Within r²SCAN, an O atom (bonded to 1 In, 1 Ga and 1 Zn; 3.79 Å from the defect) at interstitial H (charge +1; as a hydroxyl; nearest metals Zn at 2.5 Å, In at 2.8 Å, In at 2.8 Å, Ga at 3.0 Å and In at 3.1 Å) in a-InGaZnO₄ (cooling rate 270 K/ps) (remark: not checked against measurements; a learned potential made the glass; without the cell's charged background, about 0.2 eV higher per unit of positive charge; with the core hole its sign may differ) is found to have an initial-state O 1s binding energy relative to the average for oxygen in the defect-free film of 0.27 eV and an initial-state O 1s core-level binding energy shift relative to the same atom in the defect-free structure of 0.24 eV.